Computed values

wurtzite AlN [P63mc], Na on Al's site, with the pure elements as reservoirs | r2SCAN with HSE06 band edges (remark: not converged with the cell's size; not checked against measurements) | defect formation energy E^f for a mid-gap Fermi level 5.54 eV | energetically most favorable charge state, Fermi level halfway between VBM and CBM -2 e
Hf2Ni [I4/mcm], r2SCAN structure | DFT-PBEsol | (ρ₀λ)_a, constant mean free path 23.8 ×10⁻¹⁶ Ω m² | (ρ₀λ)_c, constant mean free path 19.1 ×10⁻¹⁶ Ω m² | ρ×λ figure of merit (constant mean free path, from the isotropic average of the conductivity tensor) 22.0 ×10⁻¹⁶ Ω m²
interstitial H in amorphous In-Ga-Zn oxide (In:Ga:Zn = 2:1:3), charge -1, as a hydroxyl whose O is bonded to Zn at 2.01 Å, Zn at 2.12 Å, In at 2.34 Å, with the next O 2.32 Å from H | DFT (r2SCAN) (remark: a learned potential made the glass; this method's wavenumbers just missed their lab check) | ω(O-H), harmonic stretch 3636 1/cm | O–H bond length 0.972 Å | H Bader charge 0.58 e
amorphous In-Ga-Zn oxide (In:Ga:Zn = 10:1:1), O atom (bonded to 2 In and 1 Zn; 3.39 Å from the defect) at an O vacancy (charge 0; the missing O was bonded to 2 In and 1 Ga; nearest metals In at 1.7 Å, In at 1.8 Å, Ga at 2.2 Å, In at 3.6 Å and Zn at 3.8 Å) | HSE06 on r2SCAN geometries (remark: such values missed their lab check; a learned potential made the glass; it may ionize in a larger cell) | ¹⁷O quadrupolar coupling constant C_Q 5.75 MHz
C6* (chain) → 2 CCC* on Si-terminated NbSi2(10-12), chain-C6: a chain of bare carbon atoms | r2SCAN+rVV10//rev-vdW-DF2 (remark: not checked against measurements; the surface itself rearranges) | reaction energy for separately adsorbed reactants and products -0.61 eV
Ru(0001) (clean surface), reaction [C5H6O2]H* + AlMe2(OiPr) → [C5H6O2]AlMe(OiPr)* + CH4 (AlMe2(OiPr) = isopropoxodimethylaluminium) at a full inhibitor layer of acetylacetone (enol) (bound by Hacac → C5H7O2* + ½ H2; 2.5 per nm²), 1.57 nm² cell, gas at 10 Pa | transition-state theory on optB88-vdW//r2SCAN+rVV10 (remark: not checked against measurements; with estimated vibrations) | log10 of net reaction events per site per second at 150 °C, disregarding competing reactions -2.4 | log10 of net reaction events per site per second at 250 °C, disregarding competing reactions -0.4 | log10 of net reaction events per site per second at 350 °C, disregarding competing reactions -0.7
amorphous Ga2O3 after uptake of one water molecule (molecular, or dissociative to give two OH), at a site beside a void where it rests at charge 0 as two hydroxyls, with O bonded to Ga at 1.88 Å, Ga at 1.95 Å, and O bonded to Ga at 1.99 Å, Ga at 2.03 Å, Fermi level at the conduction band minimum, against water vapour | DD-PBE0 (remark: a learned potential made the glass; not checked against measurements, and a related check on crystals missed; without dispersion; one site in one model; includes a lasting rearrangement of the glass) | energy of formation for charge state 0 -0.70 eV
Ni(111) + 19.2 H/nm² (adsorbed on the bare surface), 0.62 nm² cell | r2SCAN+rVV10 (remark: this method missed its lab check on level shifts) | Φ 5.09 eV | change in surface work function compared with the surface before modification 0.15 eV
Y3Al5O12 garnet, silicon-on-oxygen substitution (Si_{O}) | r2SCAN with HSE06 band edges (remark: the host's gap may be too narrow) | (2+/0) CTL above the VBM 4.47 eV | (2+/0) CTL below the CBM 1.79 eV
van der Waals stack of 5 WSe2 sheets in the order AbA, BcB, AbA, BaB, AbA, sites lettered from the bottom, anions in capitals | rev-vdW-DF2 (remark: not checked against measurements) | vacuum-aligned VBM (upper-side vacuum) -5.072 eV | CBM energy referenced to the top-surface vacuum level -4.038 eV
the gas-phase reaction SiMe3(StBu) → SiMe3(SH) + Me2C=CH2 | r2SCAN-D4//PBE0-D3(BJ) (remark: not checked against measurements) | ΔH(298 K) of reaction 65.3 kJ/mol
gaseous TeBr(NH2), name: amidobromotellurium | ωB97M-V without VV10//ωB97X-D3(BJ) (remark: not checked against measurements) | mean static electronic polarisability 10.9 Å³
F_O in the TiN(001)/m-ZrO2(010)/TiN(001) stack with 5.5 excess O per nm², 2.0 Å from the electrode's outer plane at interface 1, at a site bonded to 1 Ti + 2 Zr, 9.2×10¹³ per cm² | LAK (remark: one site in one model; not checked against measurements) | defect formation energy, EF set by the metal electrode, μ from the total energies of the F2 and O2 molecules -0.87 eV
OH-terminated amorphous HfO2 (6.7 OH nm⁻²), reaction O-H* + Ru(chd)(CO)3 → O-Ru(CO)3(chd·H)* (Ru(chd)(CO)3 = tricarbonyl(1,3-cyclohexadiene)ruthenium), 1.19 nm² cell | optB88-vdW//r2SCAN+rVV10 (remark: r2SCAN+rVV10 missed its lab check on barriers; a lower path may exist; one patch of a glass that a learned potential made) | activation barrier from the adsorbed state 2.16 eV | ΔETS (vs. separated reactants) 1.02 eV
O vacancy near the interface of monoclinic ZrO2 with its (001) face on amorphous SiO2, 0.6 Å into the amorphous SiO2 from interface 1, at a site bonded to 1 Si + 1 Zr, Fermi level at the VBM of monoclinic ZrO2, against O2 molecules | HISS (remark: one site in one model; not checked against measurements) | formation energy for a defect charge of +2 -4.14 eV | formation energy for a defect charge of +1 0.99 eV | formation energy for a defect charge of 0 5.61 eV | formation energy for a defect charge of -1 11.17 eV
gas-phase reaction FeCpCl(CO)2 → FeCl(CO)2 + Cp | ωB97M-V//PBE0-D3(BJ) (remark: not checked against measurements; unsure, as CCSD(T) disagrees; a ground state's spin is unsure) | bond dissociation enthalpy (BDE) at 298 K 260.7 kJ/mol | ΔG (298 K, 1 bar) 189 kJ/mol | ΔG (500 K, 1 bar) 142 kJ/mol | ΔG (700 K, 1 bar) 94 kJ/mol